[rev-vdW-DF2] HCHO* dissociation to HCO* + H* on PF₃/Rh(111) with 3.0 PF₃ species/nm², cell cross-section 1.01 nm^2 (remark: this method missed its lab check on clean surfaces' barriers): forward barrier E_a,fwd, referenced to the adsorbed reactant = 0.15 eV, transition-state energy relative to the separately adsorbed products = 0.65 eV, transition-state energy relative to that on the clean surface, both referenced to the gas phase = -0.01 eV
[RPBE//rev-vdW-DF2] conversion of surface-bound N₂O to surface-bound N₂ and one O adatom on Mo(110) with acac preadsorbed at an areal density of 2.3 nm⁻², 1.75 nm² cell, acac: acetylacetonate (remark: the layer rearranges into a higher form than its reference, and a lower one may exist; an adsorbed state may be short-lived; it may split as it lands; the layer has a lower arrangement that the search missed): forward barrier E_a,fwd, referenced to the adsorbed reactant = 0.03 eV